DFT results

Compound  Symmetry  Case  Method  Remark  Substitution energy [eV]
triclinic Hf$_2$ZrTiSe$_8$  No. 1  point defect $\mathrm{Sb_{Se}}$ (site 4 of 8), 1 in every 16 substituted  PET-OMat-S+D3(BJ) (machine-learned potential)  -  2.4
orthorhombic La$_2$ScIr$_4$Sb$_3$  No. 21  point defect $\mathrm{Ag_{Ir}}$ (site 1 of 3), 1 in every 12 substituted  r²SCAN-L  doubtful: it includes the strain energy of another functional's geometry  0.8
ζ′-Au$_5$Sn  -  point defect $\mathrm{Bi_{Sn}}$, 1 in every 4 substituted  OFR2  doubtful: it includes the strain energy of another functional's geometry  0.6
tetragonal In$_2$Ga$_5$Sb$_7$  No. 119  point defect $\mathrm{Si_{Ga}}$ (site 1 of 3), 1 in every 10 substituted  SOGGA  doubtful  1.1
monoclinic HfSe$_3$  No. 11  point defect $\mathrm{Nb_{Se}}$ (site 1 of 3), 1 in every 24 substituted  OFR2  doubtful: it includes the strain energy of another functional's geometry  -0.3
cubic Ba$_2$InTaO$_6$  No. 225  point defect $\mathrm{Lu_{Ba}}$, 1 in every 8 substituted  SevenNet-l3i5+D3(BJ) (machine-learned potential)  -  0.7
wolframite InTaO4  P2/c  Lu substituting for Ta, 1 in 4  DFT (PBEsol)  -  4.1
Na2MgC2O6  R-3  B substituting for C, 1 in 8  optB88-vdW  doubtful: it includes the strain energy of another functional's geometry  -1.1
orthorhombic CuAsSe  No. 62  point defect $\mathrm{Si_{As}}$, 1 in every 8 substituted  optPBE-vdW  -  -0.1
hcp Ni  No. 194  point defect $\mathrm{Sn_{Ni}}$, 1 in every 36 substituted  SevenNet-0 (machine-learned potential)  -  -0.3
hcp Ag  No. 194  point defect $\mathrm{Ta_{Ag}}$, 1 in every 36 substituted  DFT (PBEsol)  -  1.9
monoclinic Au$_7$Ag$_5$  No. 12  point defect $\mathrm{Pd_{Ag}}$ (next to 5 Ag and 7 Au), 1 in every 15 substituted  DFT (PBEsol)  doubtful  -0.1